r²SCAN+rVV10 gives HgBiAs in P3m1 an unscreened Drude plasma energy of 4.72 eV, a minimum Drude plasma frequency over polarization directions of 4.44 eV, a lowest plasmon energy ħω_pl of 6.63 eV, a Q_LSP (−ε′/ε″) at 633 nm of 0.21, a solar absorptivity of the opaque material of 34 % and a daylight transmission at 10 nm thickness of 10 %.
r²SCAN predicts that CaNi4In6 in I-42m has an unscreened Drude plasma energy of 2.35 eV, a minimum Drude plasma frequency over polarization directions of 2.23 eV, a lowest plasmon energy ħω_pl of 11.93 eV, a solar absorptivity of the opaque material of 44 %, a daylight transmission at 10 nm thickness of 16 % and a width of the energy range where the principal components of Re ε differ in sign of 0.00 eV.
r²SCAN gives FeCo5 in Cmmm an unscreened Drude plasma energy of 7.16 eV, a minimum Drude plasma frequency over polarization directions of 6.82 eV, a lowest plasmon energy ħω_pl of 12.05 eV, a Q_LSP (−ε′/ε″) at 633 nm of 0.34, a solar absorptivity of the opaque material of 31 % and a daylight transmission at 10 nm thickness of 20 %.
r²SCAN+rVV10 predicts that La3Pd3Bi4 in I-43d has an unscreened Drude plasma energy of 1.63 eV, a lowest plasmon energy ħω_pl of 12.30 eV, a solar absorptivity of the opaque material of 52 %, a daylight transmission at 10 nm thickness of 29 % and a mean imaginary dielectric constant ε₂ due to interband transitions at wavelengths of 800 to 2500 nm of 25.
r²SCAN predicts that CaNiSiN in P4/nmm has an unscreened Drude plasma energy of 3.48 eV, a minimum Drude plasma frequency over polarization directions of 2.54 eV, a lowest plasmon energy ħω_pl of 11.94 eV, an interband absorption edge of 0.46 eV, a solar absorptivity of the opaque material of 62 % and a daylight transmission at 10 nm thickness of 50 %.
r²SCAN+rVV10 gives Sc4PI5 in C2/m an unscreened Drude plasma energy of 1.87 eV, a minimum Drude plasma frequency over polarization directions of 0.48 eV, a lowest plasmon energy ħω_pl of 9.43 eV, a solar absorptivity of the opaque material of 69 %, a daylight transmission at 10 nm thickness of 66 % and a width of the energy range where the principal components of Re ε differ in sign of 0.71 eV.
r²SCAN gives Ti2CTe in R3m an unscreened Drude plasma energy of 2.89 eV, a minimum Drude plasma frequency over polarization directions of 2.57 eV, a lowest plasmon energy ħω_pl of 20.31 eV, a solar absorptivity of the opaque material of 49 %, a daylight transmission at 10 nm thickness of 29 % and a width of the energy range where the principal components of Re ε differ in sign of 0.00 eV.
r²SCAN predicts that Ag2AuF in R3m has an unscreened Drude plasma energy of 5.84 eV, a minimum Drude plasma frequency over polarization directions of 2.48 eV, an interband absorption edge of 2.19 eV, a solar absorptivity of the opaque material of 38 %, a daylight transmission at 10 nm thickness of 48 % and a width of the energy range where the principal components of Re ε differ in sign of 1.36 eV.
r²SCAN predicts that La4Ag3O4S4 in I-42m has an unscreened Drude plasma energy of 1.35 eV, a minimum Drude plasma frequency over polarization directions of 0.68 eV, a lowest plasmon energy ħω_pl of 0.84 eV, a width of the transparent window on the high-energy side of the plasmon of 1.26 eV, a solar absorptivity of the opaque material of 81 % and a daylight transmission at 10 nm thickness of 86 %.
r²SCAN+rVV10 gives KNpS3 in Pm-3m an unscreened Drude plasma energy of 2.01 eV, a lowest plasmon energy ħω_pl of 12.12 eV, a solar absorptivity of the opaque material of 71 %, a daylight transmission at 10 nm thickness of 61 % and a mean imaginary dielectric constant ε₂ due to interband transitions at wavelengths of 800 to 2500 nm of 6.5.
r²SCAN gives La3In2Ge in P-3m1 an unscreened Drude plasma energy of 2.97 eV, a minimum Drude plasma frequency over polarization directions of 2.88 eV, a lowest plasmon energy ħω_pl of 12.00 eV, a Q_LSP (−ε′/ε″) at 633 nm of 0.25, a solar absorptivity of the opaque material of 40 % and a daylight transmission at 10 nm thickness of 23 %.
r²SCAN+rVV10 predicts that Y6Sb2AsSe3 in C2/m has an unscreened Drude plasma energy of 3.68 eV, a minimum Drude plasma frequency over polarization directions of 3.33 eV, a lowest plasmon energy ħω_pl of 1.52 eV, a width of the transparent window on the high-energy side of the plasmon of 0.00 eV, a solar absorptivity of the opaque material of 57 % and a daylight transmission at 10 nm thickness of 60 %.
r²SCAN predicts that Sr2MgSbO6 in R-3 has an unscreened Drude plasma energy of 1.70 eV, a minimum Drude plasma frequency over polarization directions of 1.62 eV, a lowest plasmon energy ħω_pl of 1.62 eV, a width of the transparent window on the high-energy side of the plasmon of 4.79 eV, a solar absorptivity of the opaque material of 82 % and a daylight transmission at 10 nm thickness of 98 %.
r²SCAN gives Sc5PdAl4 in P4/mmm an unscreened Drude plasma energy of 3.28 eV, a minimum Drude plasma frequency over polarization directions of 2.37 eV, a lowest plasmon energy ħω_pl of 14.01 eV, a Q_LSP (−ε′/ε″) at 633 nm of 0.08, a solar absorptivity of the opaque material of 43 % and a daylight transmission at 10 nm thickness of 21 %.
r²SCAN predicts that YbYAgS3 in C2/m has an unscreened Drude plasma energy of 0.70 eV, a minimum Drude plasma frequency over polarization directions of 0.47 eV, a lowest plasmon energy ħω_pl of 17.24 eV, a solar absorptivity of the opaque material of 78 %, a daylight transmission at 10 nm thickness of 78 % and a width of the energy range where the principal components of Re ε differ in sign of 0.00 eV.
r²SCAN predicts that Sc3SnSe2 in Immm has an unscreened Drude plasma energy of 3.69 eV, a minimum Drude plasma frequency over polarization directions of 3.42 eV, a lowest plasmon energy ħω_pl of 17.33 eV, a solar absorptivity of the opaque material of 56 %, a daylight transmission at 10 nm thickness of 35 % and a width of the energy range where the principal components of Re ε differ in sign of 0.00 eV.